Calculated properties

According to r2SCAN ΔSCF on r2SCAN+rVV10 geometries, a surface Ru atom (bonded to 9 Ru, and to Cl of the adsorbate; 1.2 Å below the adsorbate-free surface's top heavy atom; one of 2 alike) beside intact adsorbed HfCl4 on Ru(0001)-(2×2) with 0.25 ML of O in hcp sites (surface coverage 0.99 nm⁻²) (remark: its lab check passed, but had no case like this) has an E_B(Ru 3d5/2) (E_F = 0, calibrated to one experimental line) of 279.68 eV, an E_B(Ru 3d5/2) − E_B(substrate Ru 3d5/2) of -0.31 eV, an initial-state part of BE(Ru 3d5/2) − BE(substrate Ru 3d5/2) of -0.27 eV and a relaxation contribution to the Ru 3d5/2 chemical shift with respect to the substrate peak of -0.04 eV.